β-GaS [#194], antimony dopant on a sulfur site, sublattice concentration 1/16 / r²SCAN+D3(BJ) / unit-cell edge length a: 3.605 angstrom / lattice parameter c: 15.64 angstrom / ⟨d⟩ from the doped site to its 3 NNs: 2.607 angstrom / volumetric strain based on volume per atom: 2.283 %
CaSeO4 [Cmce], V substituting for Se, 1 in 4 / hybrid DFT (HSE06) / unit-cell edge length a: 7.231 angstrom / b-axis lattice constant: 14.60 angstrom / lattice parameter c: 6.453 angstrom / ⟨d⟩ from the doped site to its 4 NNs: 1.705 angstrom / volumetric strain based on volume per atom: 1.256 %
CoPtIr₂Ge₂Si₆ [#6] / DFT (r2SCAN) / ΔE_f: -0.38 eV/atom
Sr₂IrGe [#38] / hybrid DFT (HSE06) / calculated E_gap: 0.00 eV
Ta₄Cr₉ [#166] / r²SCAN+rVV10 / density of states within about 0.4 eV of the Fermi energy: 0.798 states/eV per atom
FePd₆In [#123], ruthenium dopant on an iron site, sublattice concentration 1/4 / DFT (r2SCAN) / energy of substitution: 1.02 eV
In3As2Sb [Cmc21], (010) surface, 11.4 Å film / DFT (r2SCAN) / conduction band minimum below the vacuum level: 4.17 eV
Sc₃RuCoGa₄ [#143], neutral vacant scandium site, 27 atoms per supercell / BEEF-vdW / density of states within about 0.4 eV of the Fermi energy: 0.631 states/eV per atom